With r²SCAN, we obtain for Sc₆As₃PS₂ (C2/m) a mean Bader basin volume V_Bader of Sc of 10.8 Å3, a mean Bader basin volume V_Bader of As of 28.9 Å3, a mean Bader basin volume V_Bader of P of 27.7 Å3 and a mean Bader basin volume V_Bader of S of 26.0 Å3. Calculations on Cs3KI4 (Cmmm) with r2SCAN+rVV10 yield a mean Bader basin volume V_Bader of Cs of 41.8 Å3, a mean Bader basin volume V_Bader of K of 24.9 Å3 and a mean Bader basin volume V_Bader of I of 64.4 Å3. Calculations on Zr₃Pd₂N (Cmmm) with r²SCAN yield a mean Bader basin volume V_Bader of Zr of 14.8 Å3, a mean Bader basin volume V_Bader of Pd of 21.4 Å3 and a mean Bader basin volume V_Bader of N of 12.4 Å3. With r2SCAN+rVV10, we obtain for TlInZrBr₆ (P-31c) a mean Bader basin volume V_Bader of Tl of 33.3 Å3, a mean Bader basin volume V_Bader of In of 31.1 Å3, a mean Bader basin volume V_Bader of Zr of 12.9 Å3 and a mean Bader basin volume V_Bader of Br of 39.8 Å3. With r²SCAN, we obtain for Y₅Ge₃ (P6₃/mcm) a mean Bader basin volume V_Bader of Y of 18.5 Å3 and a mean Bader basin volume V_Bader of Ge of 34.9 Å3. Calculations on Ti5RhZn4 (P4/mmm) with r²SCAN yield a mean Bader basin volume V_Bader of Ti of 11.5 Å3, a mean Bader basin volume V_Bader of Rh of 21.0 Å3 and a mean Bader basin volume V_Bader of Zn of 18.2 Å3. With r2SCAN+U, we obtain for Ba₃MnMo₂O₉ (C2) a mean Bader basin volume V_Bader of Ba of 21.6 Å3, a mean Bader basin volume V_Bader of Mn of 9.4 Å3, a mean Bader basin volume V_Bader of Mo of 9.3 Å3 and a mean Bader basin volume V_Bader of O of 12.7 Å3. With r²SCAN, we obtain for Mg₄ScNb₃N₈ (R-3m) a mean Bader basin volume V_Bader of Mg of 4.7 Å3, a mean Bader basin volume V_Bader of Sc of 8.2 Å3, a mean Bader basin volume V_Bader of Nb of 10.1 Å3 and a mean Bader basin volume V_Bader of N of 13.9 Å3. With r²SCAN, we obtain for BaCu₃Si₂ (C2/m) a mean Bader basin volume V_Bader of Ba of 25.7 Å3, a mean Bader basin volume V_Bader of Cu of 14.1 Å3 and a mean Bader basin volume V_Bader of Si of 19.4 Å3. With r²SCAN, we obtain for Li₂Pd₃B (P4₃32) a mean Bader basin volume V_Bader of Li of 3.5 Å3, a mean Bader basin volume V_Bader of Pd of 21.1 Å3 and a mean Bader basin volume V_Bader of B of 7.4 Å3. Calculations on Mg₁₄MnTiO₁₆ (Pmmm) with r2SCAN+U yield a mean Bader basin volume V_Bader of Mg of 4.5 Å3, a mean Bader basin volume V_Bader of Mn of 8.9 Å3, a mean Bader basin volume V_Bader of Ti of 9.5 Å3 and a mean Bader basin volume V_Bader of O of 14.0 Å3. Calculations on K₃TlBi₂Se₆ (C2/m) with r2SCAN+rVV10 yield a mean Bader basin volume V_Bader of K of 21.6 Å3, a mean Bader basin volume V_Bader of Tl of 21.8 Å3, a mean Bader basin volume V_Bader of Bi of 23.9 Å3 and a mean Bader basin volume V_Bader of Se of 36.6 Å3. With r²SCAN, we obtain for Sr₂Ti₄O₉F₂ (C2/m) a mean Bader basin volume V_Bader of Sr of 16.6 Å3, a mean Bader basin volume V_Bader of Ti of 6.9 Å3, a mean Bader basin volume V_Bader of O of 13.6 Å3 and a mean Bader basin volume V_Bader of F of 13.0 Å3. With r2SCAN+rVV10, we obtain for Ba₃Sr₃As₂P₄ (P-62m) a mean Bader basin volume V_Bader of Ba of 28.4 Å3, a mean Bader basin volume V_Bader of Sr of 22.8 Å3, a mean Bader basin volume V_Bader of As of 38.6 Å3 and a mean Bader basin volume V_Bader of P of 37.6 Å3. With r²SCAN, we obtain for LiCeZrN3 (P21/m) a mean Bader basin volume V_Bader of Li of 3.4 Å3, a mean Bader basin volume V_Bader of Ce of 17.1 Å3, a mean Bader basin volume V_Bader of Zr of 11.3 Å3 and a mean Bader basin volume V_Bader of N of 17.2 Å3. Calculations on NaBi₃O₂(AsO₄)₂ (P1) with r²SCAN yield a mean Bader basin volume V_Bader of Na of 8.7 Å3, a mean Bader basin volume V_Bader of Bi of 19.2 Å3, a mean Bader basin volume V_Bader of As of 7.9 Å3 and a mean Bader basin volume V_Bader of O of 15.4 Å3. With r2SCAN+rVV10, we obtain for KCeSiS₄ (P2₁) a mean Bader basin volume V_Bader of K of 21.5 Å3, a mean Bader basin volume V_Bader of Ce of 20.1 Å3, a mean Bader basin volume V_Bader of Si of 5.4 Å3 and a mean Bader basin volume V_Bader of S of 32.3 Å3. With r²SCAN, we obtain for Sc₄Pt₂Ag₃ (P-3m1) a mean Bader basin volume V_Bader of Sc of 11.4 Å3, a mean Bader basin volume V_Bader of Pt of 28.9 Å3 and a mean Bader basin volume V_Bader of Ag of 22.1 Å3. Calculations on SrNiAs (P-6m2) with r²SCAN yield a mean Bader basin volume V_Bader of Sr of 18.9 Å3, a mean Bader basin volume V_Bader of Ni of 18.6 Å3 and a mean Bader basin volume V_Bader of As of 27.1 Å3. With r²SCAN, we obtain for Ag₂ZnAl (P4/mmm) a mean Bader basin volume V_Bader of Ag of 19.7 Å3, a mean Bader basin volume V_Bader of Zn of 13.1 Å3 and a mean Bader basin volume V_Bader of Al of 10.3 Å3. With r2SCAN+U, we obtain for Mo(S₂O₅)(SO₄) (Cc) a mean Bader basin volume V_Bader of Mo of 10.8 Å3, a mean Bader basin volume V_Bader of S of 10.3 Å3 and a mean Bader basin volume V_Bader of O of 15.6 Å3. Calculations on Ca₅Mg₃ (P4/mmm) with r²SCAN yield a mean Bader basin volume V_Bader of Ca of 21.2 Å3 and a mean Bader basin volume V_Bader of Mg of 56.4 Å3. Calculations on K3In2As3 (Cmce) with r2SCAN+rVV10 yield a mean Bader basin volume V_Bader of K of 23.6 Å3, a mean Bader basin volume V_Bader of In of 22.5 Å3 and a mean Bader basin volume V_Bader of As of 43.6 Å3. With r²SCAN, we obtain for FeAl (Imma) a mean Bader basin volume V_Bader of Fe of 16.7 Å3 and a mean Bader basin volume V_Bader of Al of 8.8 Å3. Calculations on LiYMgCl6 (P-31c) with r²SCAN yield a mean Bader basin volume V_Bader of Li of 4.2 Å3, a mean Bader basin volume V_Bader of Y of 13.9 Å3, a mean Bader basin volume V_Bader of Mg of 5.5 Å3 and a mean Bader basin volume V_Bader of Cl of 31.8 Å3. With r²SCAN, we obtain for Cu₂GaAlSe₂S₂ (C2) a mean Bader basin volume V_Bader of Cu of 14.5 Å3, a mean Bader basin volume V_Bader of Ga of 13.5 Å3, a mean Bader basin volume V_Bader of Al of 5.8 Å3, a mean Bader basin volume V_Bader of Se of 29.8 Å3 and a mean Bader basin volume V_Bader of S of 26.2 Å3. Calculations on BPSe₄ (I222) with r2SCAN+rVV10 yield a mean Bader basin volume V_Bader of B of 6.7 Å3, a mean Bader basin volume V_Bader of P of 15.0 Å3 and a mean Bader basin volume V_Bader of Se of 32.1 Å3. Calculations on V8Mn (I4/mmm) with r²SCAN yield a mean Bader basin volume V_Bader of V of 12.7 Å3 and a mean Bader basin volume V_Bader of Mn of 15.0 Å3. With r²SCAN, we obtain for YIr3Ge2 (P6/mmm) a mean Bader basin volume V_Bader of Y of 15.3 Å3, a mean Bader basin volume V_Bader of Ir of 20.4 Å3 and a mean Bader basin volume V_Bader of Ge of 12.8 Å3. With r2SCAN+rVV10, we obtain for C₉H₂₅IN₃NaO (C2/m) a mean Bader basin volume V_Bader of Na of 9.2 Å3, a mean Bader basin volume V_Bader of C of 8.4 Å3, a mean Bader basin volume V_Bader of O of 21.4 Å3, a mean Bader basin volume V_Bader of N of 11.0 Å3, a mean Bader basin volume V_Bader of H of 6.6 Å3 and a mean Bader basin volume V_Bader of I of 52.8 Å3. Calculations on V4Rh5Pt4 (I4/m) with r²SCAN yield a mean Bader basin volume V_Bader of V of 9.1 Å3, a mean Bader basin volume V_Bader of Rh of 15.2 Å3 and a mean Bader basin volume V_Bader of Pt of 17.4 Å3. Calculations on K₂AgCdCl₅ (Cmc2₁) with r2SCAN+rVV10 yield a mean Bader basin volume V_Bader of K of 20.4 Å3, a mean Bader basin volume V_Bader of Ag of 22.3 Å3, a mean Bader basin volume V_Bader of Cd of 16.3 Å3 and a mean Bader basin volume V_Bader of Cl of 30.0 Å3.